Compound, System, Theory, Remark, Result
gaseous PdF3, name: palladium trifluoride, binary-encounter-Bethe (BEB) theory on G0W0 levels//ωB97X-D3(BJ), not checked against measurements, maximum total electron ionization cross section σ_max 8.68 Å²; electron energy at which the ionization cross section peaks 110 eV
gaseous GeEt3Cl, name: chlorotriethylgermane, binary-encounter-Bethe (BEB) theory on Hartree-Fock orbitals with an ωB97M-V threshold, this method missed its lab check, maximum total electron ionization cross section σ_max 23.0 Å²
gaseous SFBr, name: bromofluorosulfur, binary-encounter-Bethe (BEB) theory on G0W0 levels//ωB97X-D3(BJ), this method missed its lab check, maximum total electron ionization cross section σ_max 8.48 Å²
gaseous In(OMe), name: methoxoindium, binary-encounter-Bethe (BEB) theory on G0W0 levels//ωB97X-D3(BJ), this method missed its lab check, maximum total electron ionization cross section σ_max 9.77 Å²
gaseous NiMe2(tmeda), name: dimethyl(tetramethylethylenediamine)nickel, binary-encounter-Bethe (BEB) theory on G0W0 levels//ωB97X-D3(BJ), not checked against measurements, maximum total electron ionization cross section σ_max 35.5 Å²; electron energy at which the ionization cross section peaks 78 eV
gaseous InMe2(StBu), name: (tert-butanethiolato)dimethylindium, binary-encounter-Bethe (BEB) theory on Hartree-Fock orbitals with an ωB97M-V threshold, this method missed its lab check, maximum total electron ionization cross section σ_max 24.4 Å²
gaseous Ir(iPr-amd)(C2H4), "name: (N,N'-diisopropylacetamidinato)(ethylene)iridium", binary-encounter-Bethe (BEB) theory on Hartree-Fock orbitals with an ωB97M-V threshold, not checked against measurements, maximum total electron ionization cross section σ_max 37.1 Å²; electron energy at which the ionization cross section peaks 74 eV
gaseous B(PH3), name: (phosphine)boron, binary-encounter-Bethe (BEB) theory on Hartree-Fock orbitals with an ωB97M-V threshold, this method missed its lab check; a ground state's spin is unsure, maximum total electron ionization cross section σ_max 7.56 Å²